1. Ni4Pd (No. 166): MACE-MPA-0 (machine-learned potential) c44 79.62 GPa, Voigt-Reuss-Hill Poisson ratio ν_VRH 0.311, longitudinal sound velocity vl (polycrystalline) 5.815 km/s, transverse wave speed cT in a polycrystalline solid 3.044 km/s, Debye temperature ΘD from the average sound velocity 443.0 K
2. germanium: r2SCAN highest Γ-point phonon frequency of the simulation cell 300.5 cm-1